Relaxed structures from a DFT study of O on C's site next to Sn on C's site in C (Fd-3m)

They can include metastable forms, forms that only their symmetry keeps from distorting, and reference structures, such as a clean host or a free molecule. Many lattices were held, and may come from another functional. Learned potentials proposed many of the starting structures, and made any amorphous part.

A supercell with the defect (214 C, 1 O and 1 Sn atoms, charge -1, net moment 1 μB), relaxed in HSE06:
216
Lattice="0 0 10.6793 0 -10.6793 0 10.6793 0 0" pbc="T T T"
C 4.01 -10.228 0.447
C 4.022 -6.658 0.448
C 2.227 -4.883 0.445
C 5.776 -4.902 0.445
C 9.342 -4.894 0.447
C 7.523 -3.152 0.441
C 0.43 -3.102 0.434
C 4 -3.111 0.441
C 2.215 -1.316 0.434
C 5.781 -1.335 0.446
C 7.535 -10.217 0.513
C 5.787 -8.456 0.454
C 2.281 -8.398 0.452
C 9.34 -8.395 0.532
C 0.454 -6.657 0.456
C 7.568 -6.672 0.456
C 0.619 -10.023 0.619
C 9.164 -1.473 0.588
C 3.135 -9.328 1.344
C 4.901 -7.558 1.339
C 3.12 -5.772 1.337
C 6.671 -5.785 1.337
C 10.236 -5.771 1.345
C 1.329 -3.991 1.329
C 4.887 -4.004 1.333
C 8.443 -4.015 1.338
C 3.104 -2.215 1.326
C 6.654 -2.233 1.342
C 4.89 -0.442 1.338
C 6.646 -9.346 1.375
C 10.275 -9.256 1.429
C 1.352 -7.534 1.352
C 8.461 -7.52 1.387
C 10.202 -2.242 1.357
C 8.383 -0.474 1.413
C 1.363 -0.407 1.365
C 5.763 -10.231 2.248
C 4.014 -8.445 2.232
C 7.56 -8.444 2.248
C 2.234 -6.655 2.232
C 5.787 -6.673 2.229
C 0.445 -4.884 2.226
C 4.003 -4.889 2.225
C 7.558 -4.899 2.228
C 2.218 -3.105 2.217
C 5.77 -3.12 2.224
C 9.338 -3.136 2.247
C 0.434 -1.319 2.222
C 3.997 -1.332 2.221
C 2.253 -10.225 2.253
C 9.345 -10.228 2.254
C 0.458 -8.397 2.289
C 9.345 -6.644 2.257
C 7.517 -1.342 2.275
C 1.348 -9.327 3.138
C 4.888 -9.341 3.126
C 8.451 -9.338 3.131
C 3.121 -7.555 3.119
C 6.672 -7.56 3.126
C 1.338 -5.771 3.118
C 4.894 -5.783 3.115
C 8.453 -5.775 3.128
C 3.11 -3.999 3.11
C 6.666 -4.011 3.111
C 10.228 -4.011 3.123
C 1.328 -2.217 3.106
C 4.881 -2.228 3.109
C 8.439 -2.237 3.129
C 6.644 -0.45 3.139
C 3.122 -0.437 3.123
C 10.232 -0.44 3.124
C 10.241 -7.529 3.151
C 0.449 -10.228 4.011
C 4.001 -10.232 4.003
C 7.554 -10.237 4.01
C 5.783 -8.452 4.01
C 2.237 -8.444 4.014
C 9.346 -8.446 4.017
C 0.45 -6.654 4.019
C 4.009 -6.671 4.008
C 7.563 -6.673 4.012
C 2.226 -4.888 4.003
C 5.781 -4.899 4.005
C 9.342 -4.899 4.007
C 0.442 -3.113 3.998
C 3.997 -3.115 4
C 7.553 -3.132 4.002
C 2.222 -1.332 3.998
C 5.761 -1.341 4.005
C 9.338 -1.341 4.005
C 3.127 -9.34 4.891
C 6.667 -9.346 4.892
C 10.236 -9.342 4.897
C 1.344 -7.554 4.896
C 4.898 -7.564 4.899
C 8.454 -7.562 4.899
C 3.117 -5.782 4.894
C 6.673 -5.791 4.898
C 10.236 -5.776 4.894
C 1.334 -4.002 4.888
C 4.889 -4.01 4.89
C 8.449 -4.027 4.882
C 3.108 -2.226 4.886
C 6.656 -2.243 4.878
C 10.23 -2.233 4.885
C 8.445 -0.454 4.888
C 1.339 -0.443 4.889
C 4.873 -0.448 4.878
C 5.749 -10.244 5.749
C 9.336 -3.151 5.749
C 7.539 -1.361 5.748
C 2.246 -10.231 5.764
C 9.34 -10.242 5.777
C 4.012 -8.452 5.787
C 7.567 -8.46 5.784
C 0.457 -8.446 5.775
C 2.232 -6.67 5.787
C 5.789 -6.681 5.79
C 9.349 -6.663 5.775
C 0.447 -4.898 5.775
C 4.005 -4.898 5.783
C 7.561 -4.909 5.785
C 2.223 -3.116 5.775
C 5.775 -3.127 5.779
C 0.445 -1.337 5.774
C 4.001 -1.339 5.769
C 1.373 -9.341 6.64
C 10.242 -7.536 6.649
C 8.437 -2.291 6.607
C 6.6 -0.469 6.6
C 8.449 -9.364 6.661
C 4.896 -9.348 6.671
C 3.128 -7.559 6.674
C 6.684 -7.576 6.681
C 1.343 -5.778 6.67
C 4.898 -5.79 6.675
C 8.456 -5.796 6.678
C 3.113 -4.006 6.669
C 6.665 -4.024 6.669
C 10.234 -4.027 6.652
C 1.337 -2.229 6.659
C 4.879 -2.239 6.663
C 10.224 -0.455 6.657
C 3.131 -0.447 6.654
C 7.454 -10.299 7.452
C 0.497 -10.218 7.522
C 9.385 -8.429 7.542
C 0.439 -3.147 7.53
C 7.551 -3.143 7.547
C 5.756 -1.353 7.543
C 9.304 -1.435 7.462
C 2.255 -1.332 7.531
C 4.01 -10.235 7.56
C 5.799 -8.466 7.571
C 2.246 -8.444 7.561
C 0.459 -6.658 7.561
C 4.016 -6.675 7.566
C 7.577 -6.695 7.575
C 2.231 -4.894 7.56
C 5.785 -4.909 7.564
C 9.344 -4.905 7.561
C 4.001 -3.124 7.557
C 8.284 -0.615 8.214
C 10.468 -9.149 8.29
C 1.337 -4.01 8.445
C 4.89 -4.016 8.45
C 8.448 -4.018 8.449
C 6.64 -2.257 8.44
C 10.232 -2.27 8.396
C 3.12 -2.228 8.444
C 1.378 -0.456 8.404
C 4.891 -0.451 8.45
C 6.687 -9.382 8.452
C 3.127 -9.338 8.454
C 4.909 -7.569 8.456
C 8.482 -7.59 8.471
C 1.379 -7.519 8.458
C 3.131 -5.774 8.453
C 6.681 -5.8 8.456
C 10.239 -5.784 8.456
O 9.053 -10.33 8.623
C 0.53 -1.424 9.192
C 2.241 -10.224 9.347
C 5.787 -10.242 9.345
C 4.02 -8.448 9.347
C 5.794 -6.682 9.35
C 2.255 -6.645 9.346
C 0.447 -4.892 9.343
C 4.013 -4.896 9.342
C 7.561 -4.907 9.345
C 2.235 -3.124 9.34
C 5.767 -3.133 9.337
C 9.336 -3.128 9.34
C 7.519 -1.376 9.321
C 4.003 -1.336 9.34
C 7.61 -8.495 9.382
C 0.502 -8.4 9.352
C 9.354 -6.677 9.353
Sn 9.99 -0.124 10.134
C 4.902 -9.344 10.236
C 6.686 -7.575 10.237
C 3.15 -7.532 10.239
C 1.344 -5.771 10.237
C 4.902 -5.785 10.235
C 8.456 -5.788 10.239
C 3.121 -4.006 10.228
C 6.652 -4.028 10.234
C 10.229 -4.004 10.231
C 8.395 -2.277 10.247
C 1.335 -2.226 10.203
C 4.89 -2.226 10.231
C 3.118 -0.438 10.232
C 6.675 -0.44 10.236
C 1.413 -9.266 10.269
C 10.242 -7.546 10.256
C 8.419 -9.264 10.441
